Ba6PdAu2Ag (space group R3), neutral palladium antisite on the gold site (Pd(Au)) (7-fold site), relative to the pure elements, supercell of 30 atoms | r2SCAN+SOC (remark: doubtful: it includes the strain energy of another functional's geometry) | formation enthalpy 0.4 eV
LiMoOsAl (space group F-43m) | HSE06 hybrid DFT | theoretical energy band gap 0.0 eV
EuCl2 (space group Pnma), neutral Cl interstitial, 24-atom cell | HSE06 hybrid DFT | net spin magnetic moment per cell 55 μ_B | maximum site-projected spin moment 6.926 μ_B
Nb6MoCr(100) slab (space group I4/mmm), 9.0 Å thick film | HSE06 hybrid DFT (remark: doubtful: the cells may be in different spin or electronic states, so their differences needn't come from the stated change) | mean density of states in a window of roughly ±0.2 eV centred on EF 0.728 states/eV per atom
BaPdP (space group I41md) | SCAN+rVV10 | mean density of states in a window of roughly ±0.2 eV centred on EF 0.570 states/eV per atom
Sc2Zn2Al(100) slab (space group P4/mbm), 13.4 Å thick film | AM05 (remark: doubtful: it includes the strain energy of another functional's geometry) | surface energy γ 1.7 J m-2
La2Pt4Ga3Si (space group P-4m2), neutral silicon antisite on the gallium site (Si(Ga)) (4-fold site), relative to the pure elements, supercell of 30 atoms | SevenNet-0 (machine-learned potential) | formation enthalpy -0.3 eV
RhBi4(110) slab (space group P4/nbm), 6.6 Å thick film | MACE-MPA-0 (machine-learned potential) | surface energy γ 0.4 J m-2
Ag7In3(100) slab (space group C2/m), 7.3 Å thick film | r2SCAN meta-GGA | mean density of states in a window of roughly ±0.2 eV centred on EF 0.454 states/eV per atom
TaPt12In3 (space group P4/mmm), substitutional zinc impurity at the indium site (Zn(In)) (site 1 of 2), 1 out of 6 | HSE06 hybrid DFT | mean density of states in a window of roughly ±0.4 eV centred on EF 0.429 states/eV per atom
Cd2MgZnO4 (space group P1) | WC (remark: doubtful: it includes the strain energy of another functional's geometry) | energy of mixing ΔE_mix (reference states: CdZnO2 and CdMgO2, both in space group Cm) -0.372 meV atom⁻¹
Ca3Al2P4 (space group C2/c), substitutional gallium impurity at the aluminum site (Ga(Al)), 1 out of 8 | r2SCAN meta-GGA | ΔE_sub 0.7 eV